DFT results

Ni2CuAl2 (space group R3m, rhombohedral), (11-20) slab, t_film = 6.7 Å by r2SCAN => DOS within ~0.2 eV of EF 0.615 states/eV per atom
LaPtPdIn (space group P-6m2, hexagonal) by r2SCAN => DOS within ~0.2 eV of EF 0.466 states/eV per atom
ZrRuSb (space group F-43m, cubic), (1 1 0) slab, t_film = 11.1 Å by LDA => DOS within ~0.2 eV of EF 0.982 states/eV per atom
Ti2InAl (space group P4/mmm) by HSE06 => DOS within ~0.2 eV of EF 0.459 states/eV per atom, Fermi-surface average of vF 5.818 10⁵ m/s
Cu2SiSe4 (space group I-42m, tetragonal), (1 0 1) slab, t_film = 9.5 Å by r2SCAN => DOS within ~0.2 eV of EF 0.728 states/eV per atom
Ta2W5 (space group R-3m, rhombohedral), (0001) slab, t_film = 19.3 Å by HSE06 => DOS within ~0.2 eV of EF 0.477 states/eV per atom
NbMo2S5Se (space group Cm, monoclinic), sheet, number of layers: 1 by N12 => DOS within ~0.2 eV of EF 0.341 states/eV per atom
beta-molybdenum ditelluride, sheet, number of layers: 1 by r2SCAN+D3(BJ) (remark: doubtful: the average over energy may be far from the value at the Fermi level itself, and can even change the other way) => DOS within ~0.2 eV of EF 0.171 states/eV per atom
NbRh, (101) film, approximately 11 Å thick by PBEsol => DOS within ~0.2 eV of EF 0.728 states/eV per atom
TaNiSi (space group R-3m, rhombohedral), (11-20) slab, t_film = 3.9 Å by r2SCAN => DOS within ~0.2 eV of EF 0.865 states/eV per atom
Mo2Cr (space group P-3m1, trigonal), (0001) slab, t_film = 13.2 Å by SOGGA => DOS within ~0.2 eV of EF 0.867 states/eV per atom
Ba6CaMg, (100) film, ~10 Å thick ({110} of the parent tetragonal lattice) by PBEsol => DOS within ~0.2 eV of EF 1.699 states/eV per atom
CaRh2Si2 (space group I4/mmm, tetragonal), (1 0 0) slab, t_film = 4.0 Å by HSE06 (remark: doubtful) => DOS within ~0.2 eV of EF 0.435 states/eV per atom
AuAg4 (space group I4/m, tetragonal), (1 1 0) slab, t_film = 4.5 Å by PBEsol => DOS within ~0.2 eV of EF 0.246 states/eV per atom
Fe3Al4 (space group I4/mmm, tetragonal), (1 0 0) slab, t_film = 4.5 Å by HISS (remark: doubtful: the cells may be in different spin or electronic states, so their differences needn't come from the stated change) => DOS within ~0.2 eV of EF 0.238 states/eV per atom, spin polarization near the Fermi level 1.05 %, max. atomic spin moment ms 3.174 Bohr magnetons
Zr2TiC2 (space group C2/m), (010) surface, 7.0 Å film by PBEsol => DOS within ~0.2 eV of EF 0.535 states/eV per atom
Rb2TaCl6 (space group Fm-3m), (111) surface, 11.5 Å film by r2SCAN => DOS within ~0.2 eV of EF 1.172 states/eV per atom
AuInSn (space group F-43m, cubic), (1 1 0) slab, t_film = 4.7 Å by LDA (remark: doubtful) => DOS within ~0.2 eV of EF 0.581 states/eV per atom
H2V2O5 (space group C2/m, monoclinic), (1 0 0) slab, t_film = 11.9 Å by r2SCAN => DOS within ~0.2 eV of EF 0.408 states/eV per atom, spin polarization near the Fermi level 100 %, max. atomic spin moment ms 1.174 Bohr magnetons
MgTaRu2 (space group Fm-3m, cubic) by r2SCAN => DOS within ~0.2 eV of EF 0.716 states/eV per atom, Fermi-surface average of vF 4.247 10⁵ m/s
BaMgZn2Ga2 (space group P-3m1, trigonal), (11-20) slab, t_film = 6.6 Å by HSE06 => DOS within ~0.2 eV of EF 0.267 states/eV per atom
Au2Ag (space group I4/mmm, tetragonal), (0 0 1) slab, t_film = 12.3 Å by PBEsol (remark: doubtful: the k-mesh, or the interpolation on it, may be too coarse) => DOS within ~0.2 eV of EF 0.300 states/eV per atom
ZrTaSnSe6 (space group Cm), sheet, 1 layer by r2SCAN+D3(BJ) => DOS within ~0.2 eV of EF 0.245 states/eV per atom
ReB2-type tungsten diboride (space group P63/mmc, hexagonal), (10-10) slab, t_film = 10.1 Å by PBEsol => DOS within ~0.2 eV of EF 0.224 states/eV per atom